First-principles data

PBE predicts that copper diphosphide (P21/c) (under biaxial strain of +1% in the (010) plane, other dimensions fixed) has a mean distance to the nearest neighbour of 2.239 Å, a shortest distance from Cu to its first shell of neighbours of 2.278 Å and a longest distance from Cu to its first shell of neighbours of 2.503 Å.
SevenNet-0 (machine-learned potential) predicts that SnSi5C6 (C2) has an elastic Debye temperature of 771.2 K.